## monoclinic LiCaCoF6 (C2/c)
r2SCAN+U results
E_above_hull: 7 meV per atom
calculated density: 3.33 g/cm³

## rhombohedral Na3TiIr3S8 (R-3m)
DFT (r2SCAN) results
E_above_hull: 58 meV per atom
energy of cohesion: 4.47 eV per atom
calculated density: 5.55 g/cm³
formation energy with SOC: -0.946 eV per atom